Simulation summary

We ran DFT-PBEsol on Cd2SnGeO6 [R3] (at 4 GPa) and found that its lattice constant a is 5.287 Å, its lattice constant c is 14.66 Å, its density is 7.188 g/cm³, its mean distance to the nearest neighbour is 1.981 Å and its mean distance from the Cd site to its 6 nearest neighbours is 2.309 Å. When Ba₂RuSnO₆ [P4/mmm] (biaxial ε∥ = +1%, (001) plane) is calculated with HSEsol (remark: doubtful), the largest spin moment on one atom is 1.189 μB. When CsRbSnI6 [F-43m] (+2.25% uniaxial strain along [111]) is calculated with PET-OMAD-S+D3(BJ) (machine-learned potential), the energy relative to the unstrained cell is 1.773 meV/atom and the uniaxial stress, positive in tension is 0.641 GPa. When half-Heusler zirconium nickel tin [F4̄3m] (biaxial ε∥ = +1%, (001) plane) is calculated with DFT (LDA), the energy relative to the unstrained cell is 3.417 meV/atom and the mean in-plane stress, positive in tension is 2.984 GPa. We ran DFT-PBEsol on kesterite-type CZTSe (uniaxial strain ∥ [110]: -1%) and found that its energy relative to the unstrained cell is 0.531 meV/atom and its uniaxial stress, positive in tension is -0.711 GPa. We ran PBE+D3(BJ) on Ga4TeSeS2 [P3m1] (-1.2% biaxial strain in the (0001) plane) and found that its energy relative to the unstrained cell is 2.676 meV/atom and its mean in-plane stress, positive in tension is -1.399 GPa. When WSiC₂ [P4̄m2] is calculated with PET-MAD-S 1.6 (machine-learned potential), the bulk modulus is 223 GPa. We ran PET-MAD-S 1.6 (machine-learned potential) on ordered In₀.₅Ga₀.₅Sb [R3̄m] and found that its elastic constant C44 is 40.90 GPa, its Poisson's ratio (Hill average) is 0.312, its longitudinal speed of sound in a polycrystal is 3.489 km/s, its transverse speed of sound in a polycrystal is 1.823 km/s and its elastic Debye temperature is 205.5 K. We ran hybrid DFT (HSE06) on Pb4S3Se [R-3m] and found that its theoretical band gap is 0.69 eV. When Pb₂AsVO₆ [Pmm2] (at the lattice parameters of Pb₂AsTaO₆) is calculated with DFT-PBE, the theoretical band gap is 0.00 eV. When RuFeS4 [P2/m] is calculated with DFT-PBEsol, the formation energy is -0.66 eV/atom. We ran DFT-PBEsol on ordered Ir₂Ge₀.₅Si₀.₅ [P6̄m2] and found that its density of states within about 0.2 eV of the Fermi level is 0.511 states/eV per atom. We ran vdW-DF-C09 on tungsten trisulfide [P4/ncc] (remark: doubtful: it includes the strain energy of another functional's geometry) and found that its formation energy is -0.57 eV/atom. We ran r2SCAN+rVV10 on ordered In₀.₇₅Ga₀.₂₅Se₀.₇₅S₀.₂₅ [P3m1] (under biaxial strain of +3% in the (0001) plane, other dimensions fixed) and found that its theoretical smallest direct gap is 0.436 eV. We ran DFT (LDA) on Fe₂MnNi [P2/m] and found that its magnetic moment is 0.38 μB/atom. When Ta₆Cr₇ [R3̄m] is calculated with TPSS (remark: doubtful: it includes the strain energy of another functional's geometry), the formation energy is -0.05 eV/atom.